At the r²SCAN+U level, AgMn(PO4)2 in C2/m shows a mass density of 4.23 g/cm3 and a decomposition energy ΔE_d (compound minus competing phases) of 8 meV/atom.
At the r²SCAN+U level, monoclinic CsCr₂Cl₆ in Cm shows a volume of 31.2 Å3/atom.
According to DFT-r2SCAN, monoclinic Rb₂PbThF₈ in Pm has a computed direct band gap of 5.60 eV.
At the DFT-r2SCAN level, orthorhombic K₂SrIn₇ in Cmcm shows a formation enthalpy of -0.38 eV/atom.
According to DFT-r2SCAN, trigonal Ca₃Pt₂Zn₂P₄ in P-3m1 has a mass density of 5.90 g/cm3, a decomposition energy ΔE_d (compound minus competing phases) of 23 meV/atom, an atomisation energy per atom of 4.17 eV/atom and a N(E_F) of 0.23 per eV per atom.
At the r²SCAN+rVV10 level, tetragonal SrPd₂Cd₂ in I4/mmm shows a shear modulus μ of 19 GPa and an elastic modulus (E) of 52 GPa.
According to DFT-r2SCAN, hexagonal RbCrH₄ in P-62m has a computed bandgap energy of 2.64 eV.
According to PBEsol+DMFT at 600 K, LaMn6SiO12 in R-3 (double counting: following, kelvin: 600) has a magnetic-ion share of the DMFT DOS at the gap edge where that share is smaller (0 if gapless or if a wide band sets the gap) of 0.0 % and a DMFT average long-lived local moment per Mn atom of 4.1 Bohr magnetons.
At the r²SCAN+rVV10 level, TlMgBrCl2 in P4/mbm shows a volume of 25.4 Å3/atom.
At the DFT-r2SCAN level, trigonal CaCu₂F₉ in P321 shows a volume of 12.5 Å3/atom.
At the r²SCAN+U level, orthorhombic Cs₃FeO₄ in P2₁2₁2₁ shows a mass density of 4.82 g/cm3 and a decomposition energy ΔE_d (compound minus competing phases) of -10 meV/atom.
In experiments on Mn2O3 (bixbyite, Tl2O3 type, Ia-3), the density is 5.032 g/cm³ (298 K, X-ray density). In experiments on Mn2O3 (phase not stated), the cohesive energy is 4.76 eV per atom. At the DFT-r2SCAN level, monoclinic manganese sesquioxide (Mn₂O₃) in C2/c shows a mass density of 5.14 g/cm3, a decomposition energy ΔE_d (compound minus competing phases) of 25 meV/atom and an atomisation energy per atom of 5.04 eV/atom.